Calculated properties

r²SCAN+D3(BJ) gives Br incorporated on the Se sublattice (Br(Se)) (site 3 of 3) in Cd4Se3Te (R3m) (1-in-12 replacement) a substitution energy E_sub of 0.63 eV.

GGA-PBEsol gives the (1 1 0) face of CoPdNi2 (P4/mmm) (slab thickness = 5.4 Å) a DOS near EF (about ±0.2 eV) of 1.425 states/eV per atom, a near-EF spin polarization of -75.41 % and a largest on-site spin moment of 1.944 Bohr magnetons.

HSE06+D3(BJ) predicts that Lu incorporated on the Ba sublattice (Lu(Ba)) in BaH5O3Cl (P4/nmm) (1-in-4 replacement) has a calculated maximum bandgap in the neighbourhood of the Fermi energy of 5.498 eV and a calculated gap between the highest occupied and lowest unoccupied levels of 0.000 eV.

HSE gives Hf incorporated on the Sc sublattice (Hf(Sc)) in Sc2RhGa8 (Cmmm) (1-in-6 replacement) a DOS near EF (about ±0.4 eV) of 0.262 states/eV per atom.

r²SCAN predicts that the (11-20) face of SrRh2Zn (R-3m) (slab thickness = 10.9 Å) has an average nearest-neighbor distance of 2.601 Å, a z_max − z_min of the slab's atomic positions of 8.944 Å and a closest atom–atom distance of 2.482 Å.

r²SCAN-L gives the (1 0 0) face of K2CdCl4 (C2/m) (slab thickness = 17.2 Å) an ionisation energy of 6.13 eV.

r²SCAN gives the (0 1 0) face of HgZn2SSe2 (Imm2) (slab thickness = 8.1 Å) an electron affinity χ of 4.22 eV.

PBEsol+SOC predicts that Au incorporated on the Si sublattice (Au(Si)) in pyrochlore-type indium disilicate (1-in-8 replacement) has a total magnetization of the cell of 0.990 Bohr magnetons, a largest on-site spin moment of 0.353 Bohr magnetons and a maximum on-site orbital magnetic moment (absolute value) of 0.132 Bohr magnetons.

HSE gives the (10-10) face of CrRh5 (P-62m) (slab thickness = 12.0 Å) a DOS near EF (about ±0.2 eV) of 0.802 states/eV per atom.

r²SCAN predicts that NaC2O2 (P21/c) has a calculated maximum bandgap in the neighbourhood of the Fermi energy of 2.894 eV and a calculated gap between the highest occupied and lowest unoccupied levels of 2.894 eV.

HSE gives Y incorporated on the Nb sublattice (Y(Nb)) (6-fold site) in Nb3B2 (P4/mbm) (1-in-18 replacement) a DOS near EF (about ±0.4 eV) of 0.292 states/eV per atom.

r²SCAN+rVV10 gives a nanosheet of PtPd2Te3Se3 (R3) (2 ML) (remark: doubtful) a DOS near EF (about ±0.2 eV) of 0.227 states/eV per atom.

r²SCAN gives Pd4Cu3In2 (C2/m) a bulk modulus B of 151 GPa.

MS-B86bl gives Y2Cu2O5 (C2/m) a DOS near EF (about ±0.2 eV) of 0.287 states/eV per atom.

r²SCAN+SOC gives the (1 0 0) face of AuSn5Sb4 (I4/mmm) (slab thickness = 4.2 Å) (remark: doubtful: it includes the strain energy of another functional's geometry) a surface energy γ of 0.30 J/m2.

EAM (force field) gives CoPdNi3 (R3m) a bulk modulus B of 162 GPa.